Computed values

orthorhombic ScTi3N4 [Cmmm] was studied in GGA-PBE (remark: doubtful: it includes the strain energy of another functional's geometry), where its E_f equals -1.79 eV per atom.
Zn2GaIn3O8 [R-3m] was studied in GGA-PBEsol, where its E_f equals -1.65 eV per atom.
Within vdW-DF-C09, rhombohedral BiInSe2Te [R3m] is found to have an E_f of -0.38 eV per atom.
YSc2GaN4 [I-4m2] was studied in GGA-PBE, where its E_f equals -1.27 eV per atom.
Within PBE+U, trigonal CaCuMnF6 [P-31c] is found to have an E_f of -2.98 eV per atom.
Cu2SnPAs [P4mm] was studied in PET-OMat-S (machine-learned potential), where its E_f equals 0.09 eV per atom.
monoclinic SnSi2N4 [P21/m] was studied in optB88-vdW, where its E_f equals -0.61 eV per atom.
orthorhombic GeTeO4 [Cmmm] was studied in MACE-MPA-0+D3(BJ) (machine-learned potential), where its E_f equals -1.38 eV per atom.
Within rSCAN, HgGeAsBi [R3m] (remark: doubtful: it includes the strain energy of another functional's geometry) is found to have an E_f of 0.26 eV per atom.
Within GGA-PBEsol, LaTi2AlO6 [Pmn21] is found to have an E_f of -3.01 eV per atom.
Within LDA, orthorhombic Mn2CuAl [Pmmm] is found to have an E_f of 0.08 eV per atom.
hexagonal GdNi9As5 [P63/mmc] was studied in PBE+U, where its E_f equals -0.40 eV per atom.